First-principles data

rev-vdW-DF2 run on Ru(10-15) with adsorbed cyclo-C(CH2CH3)CH2CH2CH2CH2CH (remark: this method missed its lab check) finished: adsorption energy ΔE_ads (exothermic negative) = -2.13 eV, formation energy (reference species: CH4(g), H2(g)) = 4.20 eV
rev-vdW-DF2 run on EtOH adsorbed on bare NiAl(110), not dissociated, surface concentration 1.08E14 cm-2 (remark: the same calculation in r2SCAN+rVV10 missed its lab check) finished: adsorbate binding energy Eb (more negative = stronger binding) = -0.78 eV